* Si(100)-(2×1) surface with every surface dimer terminated by one H per atom, etch step (*Si)SiF3 + HF(g) + NH3(g) → *SiH + NH3(g) + SiF4(g) (HF breaking the last Si-Si back bond, with NH3 as the proton's relay; once the site has reacted with 2 HF), 1.18 nm² cell: r2SCAN+rVV10 r(Si–H) for the newly formed bond, product 1.48 angstrom